First-principles data

[CCSD(T)//ωB97X-D3(BJ)] addition reaction MoO₂Br₂ + CH₃OH → MoO(CH₃O)(OH)Br₂ in the gas phase (remark: not checked against measurements; its basis overbinds saddles with such heavy atoms, so the barrier is probably too low): activation enthalpy ΔH‡ at 298 K for the singlet pathway from isolated reactants = 72.0 kJ/mol
[harmonic transition-state theory on r2SCAN+rVV10//rev-vdW-DF2] reaction Al(CH3CH(CH3)O)(CH3)2* → Al(CH3CH(CH3)O)(CH3)* + CH3* on Al-terminated γ-TiAl(110) (remark: the same calculation in rev-vdW-DF2 missed its lab check on barriers; the slab's lower magnetic state isn't used): log10(kf/s⁻¹) at 200 °C = 12.3, log10(kf/s⁻¹) at 300 °C = 12.4, log10(kf/s⁻¹) at 400 °C = 12.4, 300 °C reverse rate constant per site at unit coverages, log10(k/s⁻¹) = 12.0, log10 γ at 300 °C, γ = reaction probability per gas-surface collision = 0.0
[r²SCAN] lithium niobium oxide LiNbO₃ (R3c, #161), structure type LiNbO₃, tensile axis ∥ [101̄1], other σij = 0: tensile modulus at low strain = 179 GPa
[transition-state theory on ωB97M-V] gas-phase reaction TiH4 + H2S → TiH3(SH) + H2 (remark: not checked against measurements; the reactants first form a complex; a lower saddle may have been missed; the barrier from the reactants' complex may be much higher): base-10 logarithm of the per-molecule reaction rate in s⁻¹ at 200 °C and p(co-reactant) = 100 Pa = 6.9, base-10 logarithm of the per-molecule reaction rate in s⁻¹ at 300 °C and p(co-reactant) = 100 Pa = 6.5, base-10 logarithm of the per-molecule reaction rate in s⁻¹ at 400 °C and p(co-reactant) = 100 Pa = 6.2
[harmonic transition-state theory on r2SCAN+rVV10//rev-vdW-DF2] H elimination from adsorbed cyclo[CH₂CH₂CH₂CHCH] to adsorbed cyclo[CH₂CH₂CHCHCH] plus adsorbed H on the Si-terminated TaSi₂(101̄2) surface (remark: the same calculation in rev-vdW-DF2 missed its lab check on barriers): log10(kf/s⁻¹) at 200 °C = 7.0, log10(kf/s⁻¹) at 300 °C = 8.1, log10(kf/s⁻¹) at 400 °C = 8.8, 300 °C reverse rate constant per site at unit coverages, log10(k/s⁻¹) = 6.7, log10 γ at 300 °C, γ = reaction probability per gas-surface collision = -0.1
[r2SCAN-D4//ωB97X-D3(BJ)] gaseous HfCp2Cl⁻, singlet, anion of: chlorobis(cyclopentadienyl)hafnium: triplet energy relative to the singlet (without ZPE) = 0.13 eV
[transition-state theory on rev-vdW-DF2//r2SCAN+rVV10 (no better than guessing on published processes)] bare W(110) vs. amorphous Si₃N₄ (4.3 nm⁻² NH₂, 4.3 nm⁻² NH), initial uptake of HfCl4 after the inhibitor 3-hexyne (100 Pa; a full layer wherever it stays), precursor pressure of 10 Pa (remark: this method missed its lab check on sticking probabilities; first steps on ideal surfaces, not a film's selectivity; one patch of a glass that a learned potential made; the limits are for a further step that takes 1 s or no time; the slab has a lower form; this approach missed its lab check on selectivity; uptake on Si3N4 may be too high; uptake on W(110) may be too low): minimum log10 ratio of the uptake rate on W(110) to that on Si₃N₄ at 150 °C = -29.6, minimum log10 ratio of the uptake rate on W(110) to that on Si₃N₄ at 250 °C = -27.4, minimum log10 ratio of the uptake rate on W(110) to that on Si₃N₄ at 350 °C = -25.8, upper end of the range of log10(rate on W(110) / rate on Si₃N₄) for uptake at 150 °C = -21.0, upper end of the range of log10(rate on W(110) / rate on Si₃N₄) for uptake at 250 °C = -18.0, upper end of the range of log10(rate on W(110) / rate on Si₃N₄) for uptake at 350 °C = -15.9
[RPBE//rev-vdW-DF2] MoI₃* → MoI₂* + I* on the Si-terminated Mo₃Si(110) surface: activation energy from the adsorbed reactant = 0.20 eV
[RPBE//rev-vdW-DF2] reaction Cu(acac)2* → Cu(CH3C(O)CHC(CH2)O)(acac)* + H* on Al-terminated θ-CuAl2(001) precovered with 2.7 CH3CH(CH2)CH3 per nm², 1.83 nm² cell, acac: acetylacetonate (remark: the surface itself rearranges; the search may have missed a lower arrangement of the layer): transition-state energy referenced to the vapor-phase reactant = 1.23 eV
[r2SCAN with a full core hole] amorphous 3:1:1 indium-gallium-zinc oxide, O atom (of a hydroxyl; neighbours In at 2.24 Å (which has 5 O), In at 2.33 Å (6 O), In at 2.37 Å (6 O), Zn at 2.49 Å (5 O); H at 0.972 Å; 0.97 Å from the defect) at interstitial H (charge +1; as a hydroxyl; nearest metals Zn at 2.5 Å, In at 2.7 Å, Zn at 2.7 Å, In at 2.8 Å and Zn at 2.8 Å) (remark: such values missed their lab check; a learned potential made the glass): O K-edge onset energy relative to that of the same atom in the defect-free cell = 2.20 eV, O K-edge absorption centroid shift relative to the same atom without the defect = 1.18 eV
[r2SCAN ΔSCF on r2SCAN+rVV10 geometries] bare (010) surface of NiSi (space group Pnma, b < a and b < c), Cl atom (bonded to Mo, and to 2 Ni of the surface) of intact adsorbed MoCl5, at a coverage of 0.89/nm² (remark: its lab check passed, but had no case like this; the thin slab distorts; the surface is metastable, as it has a lower form; partly dissociated, with a bond stretched by over 18%; at best metastable, as a reacted form is lower): Cl 2p3/2 core-level binding energy (CLBE, Fermi-level reference, aligned to one measured peak) = 198.16 eV
[a collision-limit estimate on CCSD(T)//PBE0-D3(BJ)] gas-phase reaction Ta(OH)2 → Ta(OH) + OH (remark: not checked against measurements; a ground state's spin is unsure; spin-orbit coupling is treated only roughly; a large T1 diagnostic; the program warned about an electronic state): maximum possible log10 k∞ at 200 °C, k∞ in s⁻¹ = -45.1, maximum possible log10 k∞ at 300 °C, k∞ in s⁻¹ = -34.2, maximum possible log10 k∞ at 400 °C, k∞ in s⁻¹ = -26.6
[r2SCAN + T-matrix and Boltzmann transport] BN (F4̄3m, #216), N vacancy, defect charge +1, concentration 1e20 cm⁻³, carrier-phonon scattering not included (remark: this method missed its lab check on dopants that give free carriers; the defect's scattering is probably a little low; a lower structure may have been missed; this charge state may not be the stable one): mean phonon-defect scattering rate τ⁻¹ at a frequency of 3 THz = 0.21 ns⁻¹, mean phonon-defect scattering rate τ⁻¹ at a frequency of 4 THz = 0.71 ns⁻¹, mean phonon-defect scattering rate τ⁻¹ at a frequency of 6 THz = 4.5 ns⁻¹, mean phonon-defect scattering rate τ⁻¹ at a frequency of 8 THz = 22 ns⁻¹, mean phonon-defect scattering rate τ⁻¹ at a frequency of 12 THz = 240 ns⁻¹, mean phonon-defect scattering rate τ⁻¹ at a frequency of 16 THz = 130 ns⁻¹
[r2SCAN+rVV10//rev-vdW-DF2] surface reaction BHF_ads → BH_ads + F_ads on single-crystal Mo(321) (remark: not checked against measurements): reaction energy for separately adsorbed reactants and products = -0.94 eV
[PBEsol] Rh_6/AlN(101̄0) (clean surface), most stable cluster geometry obtained, surface reaction not included (remark: the same calculation in r2SCAN+rVV10 missed its lab check; a larger cell may hold a lower, longer shape; the flat form isn't level): −E_form per atom of the adsorbed cluster, relative to isolated adatoms (positive = stable) = 1.04 eV, detachment energy of one atom to an isolated adatom = 1.56 eV, E/atom above the bulk metal = 1.55 eV, Eb/n relative to isolated gas-phase atoms (positive = bound) = 5.12 eV, fragmentation energy, N → 4 + 2 atoms, both fragments adsorbed = 1.99 eV, fragmentation energy, N → 3 + 3 atoms, both fragments adsorbed = 1.80 eV
[r2SCAN ΔSCF on r2SCAN+rVV10 geometries] hydroxylated m-HfO₂(1̄11) with terminal and bridging OH coverages of 2.3 and 2.3 nm⁻², Si atom (in SiH3; bonded to 3 H, and to 2 O of the surface) of reacted SiH3Cl (split into SiH3 (on Hf and O) and Cl (on Hf)), at a coverage of 0.76/nm² (remark: not checked against measurements; other products may be lower): Si 2p3/2 core-level shift (CLS) referenced to Si coordinated by 3 H and Cl in gas-phase SiH₃Cl = -1.41 eV, initial-state part of the Si 2p3/2 shift (relative to Si bonded to 3 H and Cl in gaseous SiH3Cl) = 0.12 eV, final-state (screening) part of the Si 2p3/2 shift (relative to Si bonded to 3 H and Cl in gaseous SiH3Cl) = -1.53 eV
[HSE06 ΔSCF] bilayer of a-Al₂O₃ on top of a-InGaZnO₄, O atom (bonded to 1 Zn at 1.93 Å and 3 In at 2.15 to 2.21 Å; 2.5 Å from the defect's centre; 3.1 Å into the amorphous InGaZnO4 from the interface) at an O vacancy with added NH (charge 0; 1.2 Å into the amorphous InGaZnO4 from the interface) in a stack (remark: atoms' shifts narrowly missed their lab check; one small model of the interface): O 1s XPS peak shift toward higher binding energy from the average position inside the amorphous InGaZnO₄ before the defect is introduced = -0.35 eV
[ωB97M-V//ωB97X-D3(BJ)] the gas-phase dissociative ionization e⁻ + CF3CH2CHF2 → CF3CH2⁺ (rearranged) + CHF2 + 2 e⁻, parent molecule: 1,1,1,3,3-pentafluoropropane: thermodynamic energy threshold E_thr at 0 K = 12.94 eV
[RPBE ΔSCF on r2SCAN+rVV10 geometries] bare Co(0001) surface, O atom (in OH; bonded to H, and to 3 Co of the surface) of reacted MeSO3H (split into CH3O2S (on Co) and OH (on Co)), at a coverage of 1.19/nm² (remark: not checked against measurements; other products may be lower): core-level O 1s binding-energy shift (relative to O bonded to H and S in gaseous MeSO3H, after adding the adsorbate-free surface's work function) = -3.72 eV
[r²SCAN] interstitial O₂ molecule in 1:1:4 amorphous In-Ga-Zn oxide (ratio In:Ga:Zn), referenced to O₂ gas with the Fermi level at the bottom of the conduction band, in the configuration beside a void that for defect charge 0 is triplet O₂, one oxygen atom bonded to no metal and the other to zinc at 2.38 Å (remark: a learned potential made the glass; not checked against measurements, and a related check on crystals missed; without dispersion; one site in one model): formation energy at charge 0 = 0.74 eV, formation energy at charge -1 = 0.05 eV, formation energy at charge -2 = -0.30 eV
[optB88-vdW//rev-vdW-DF2] RhCl₃ adsorbed on the Rh(211) surface (remark: the same calculation in rev-vdW-DF2 missed its lab check on binding energies; some starts fell apart, so it may be short-lived): harmonic-oscillator adsorption free energy at 10 Pa, 200 °C = -4.68 eV, harmonic-oscillator adsorption free energy at 10 Pa, 300 °C = -4.40 eV, harmonic-oscillator adsorption free energy at 10 Pa, 400 °C = -4.11 eV
[r2SCAN-D4/SMD//B3LYP-D4 with 12 explicit outer waters] reaction [Ca(H₂O)₈]²⁺ + C₂H₄NO₂⁻ ⇌ [Ca(C₂H₄NO₂)(H₂O)₅]⁺ + 3 H₂O in aqueous solution, ligand, in any protonation state: glycinate (remark: the same calculation in ωB97M-V/SMD missed its lab check; the method's mean absolute error on like measurements is 1.9 log units): log10 of the complex formation constant at 25 °C = 1.2
[RPBE] cluster of 3 Sn atoms on W(110), most stable cluster geometry obtained, surface reaction not included (remark: the same calculation in r2SCAN+rVV10 missed its lab check): −E_form per atom of the adsorbed cluster, relative to isolated adatoms (positive = stable) = 0.12 eV, detachment energy of one atom to an isolated adatom = 0.15 eV, Eb/n relative to isolated gas-phase atoms (positive = bound) = 4.00 eV
[HISS] an N vacancy with added 2 H near the interface of Si3N4 on Si(001), 0.1 Å into the Si from interface 1 (remark: one site in one model; the same calculation in HSE06 missed its lab check): ε(+1/0) − E_VBM, Si = 0.65 eV